First-principles data

Compound; Symmetry; System; Functional; Remark; Formation energy E_f [eV]
TaLi2O3; #12; neutral vacant Li site (site 3 of 3), vs. pure elements, 36 atoms/cell; TM; doubtful: it includes the strain energy of another functional's geometry; 1.91